Computed values

## CsGdS2 (R-3m)
r²SCAN+rVV10 results
ω_max: 284 cm^-1
maximum longitudinal phonon frequency at the Gamma point: 280 cm^-1
mean phonon frequency: 149 cm^-1
Debye characteristic temperature from the first moment of the phonon spectrum: 285 K
largest gap in the vibrational density of states (VDOS): 30 cm^-1
energy of zero-point lattice vibrations: 27.7 meV atom⁻¹

## CsCdAsO4 (P2_1/m)
r2SCAN results
ω_max: 872 cm^-1
maximum longitudinal phonon frequency at the Gamma point: 872 cm^-1
mean phonon frequency: 311 cm^-1
Debye characteristic temperature from the first moment of the phonon spectrum: 596 K
largest gap in the vibrational density of states (VDOS): 239 cm^-1
energy of zero-point lattice vibrations: 57.8 meV atom⁻¹